First-principles data

compound  system  functional  remark  energy gained by binding H, relative to interstitial H 2.3 Å into a-SiO2, for EF at the Si valence-band edge [eV]  Eb (>0 bound) vs. interstitial H at 2.3 Å in a-SiO2, EF at Si mid-gap [eV]
O vacancy near the SiO2-on-Si(001) interface after H addition to the defect  d_int = 1.1 Å (in a-SiO2, from interface #1)  HSE06  one site in one model; not checked against measurements  0.92  0.92